First-principles data

When a Zn atom (bonded to 4 O at 1.91 to 2.32 Å) in InGaZnO4 in a low-density amorphous state at 4.75 g/cm³ (defect-free, melt-quenched sample 3) is calculated with r2SCAN with semicore states (remark: such values missed their lab check; a learned potential made the glass), the ⁶⁷Zn quadrupolar coupling constant C_Q is 35.9 MHz.